Calculated properties

At the r²SCAN+U level, Li6FeO4 (P4_2/nmc) shows a m(Fe) of 3.29 Bohr magnetons and a m(O) of 0.06 Bohr magnetons.
At the r2SCAN meta-GGA level, KTbP4O12 (P2_1) shows a shear modulus G of 40.6 GPa, a Young's modulus of elasticity of 98.0 GPa, a Poisson's ratio of 0.21, a density of 3.59 g cm⁻³, a K of 54.8 GPa and a universal elastic anisotropy index of 0.34.
At the r²SCAN+rVV10 shifted to the HSE06 gap level, Rb2VSe2S (C2/m) shows a b-axis refractive index at 589 nm of 2.06, a refractive index at 589 nm for light polarized at 8° to a of 2.40 and a refractive index at 589 nm nearly normal to the ab plane of 2.58.
According to r²SCAN shifted to the HSE06 gap, Cm3SbO7 (Cmcm) has a refractive index in the long-wavelength limit of 2.06, an electronic contribution to the dielectric constant of 4.26, a n at 589 nm of 2.11, a long-wavelength birefringence of 0.009, a birefringence (λ = 589 nm) of 0.011 and an Abbe no. of 33.
According to r2SCAN meta-GGA, ZrPdAg (P6_3/mmc) has an intraband plasma frequency of 4.70 eV, a root-mean-square Fermi velocity of 4.94 ×10⁵ m/s, a λ × ρ_0 of 12.0 ×10⁻¹⁶ Ω m², a minimum plasma frequency of 3.81 eV, a maximum Drude plasma frequency of 6.11 eV and a ρλ product along the best axis of 7.39 ×10⁻¹⁶ Ω m².
According to r²SCAN+U, CsBaUCl6 (P-31c) has a zz component of the Cs electric-field-gradient tensor in its principal axis system of 1.18 ×10²¹ V/m², a Cs quadrupolar asymmetry parameter η_Q of 0.00, a magnitude of the Cs quadrupole coupling constant of 0.098 MHz, a position of the highest-frequency peak in the cesium NQR spectrum of 0.021 MHz, a zz component of the Ba electric-field-gradient tensor in its principal axis system of 5.22 ×10²¹ V/m² and a Ba quadrupolar asymmetry parameter η_Q of 0.00.
According to r2SCAN meta-GGA, MgPt2Ge (Cmcm) has an unscreened Drude plasma energy of 5.06 eV, a smallest eigenvalue of the unscreened plasma frequency tensor of 3.72 eV, a lowest plasmon frequency of 16.94 eV, a LSPR quality factor −ε′/ε″ (λ = 633 nm) of 0.17, an absorptance averaged over the solar spectrum in the opaque limit of 41 % and a luminous transmittance of a 10 nm thick film of 27 %.
At the r2SCAN meta-GGA level, Hf6In2Al (P-62m) shows a magnitude of the Al quadrupole coupling constant of 5.78 MHz and a position of the highest-frequency peak in the aluminum NQR spectrum of 1.74 MHz.
According to r²SCAN+rVV10, C11H14N2OS (P-1) has a magnitude of the S quadrupole coupling constant of 34.6 MHz and a position of the highest-frequency peak in the sulfur NQR spectrum of 18.6 MHz.
At the HSE06 hybrid DFT level, Li2Co3O6 (Cc) shows a magnitude of the largest Co magnetic moment within atomic spheres of 1.02 Bohr magnetons.
According to r2SCAN meta-GGA, WAl (Fd-3m) has a 450 nm reflectance of 44 %, a 550 nm reflectance of 56 %, a 633 nm reflectance of 63 % and a 650 nm reflectance of 63 %.
At the r²SCAN+rVV10 level, Mg6SnBi2 (Immm) shows a mean atomic volume of 27.7 Å³/atom.